First-principles data

According to r²SCAN+rVV10, VSb2 (space group I4/mcm) has a DOS near E_F (about ±0.2 eV) of 0.704 states/eV per atom. According to LDA, PtSTe₃V (space group P3m1) has a DOS near E_F (about ±0.2 eV) of 0.626 states/eV per atom, a spin polarization near the Fermi level of 57.99 % and a largest local spin magnetic moment μ_spin of 1.610 μB.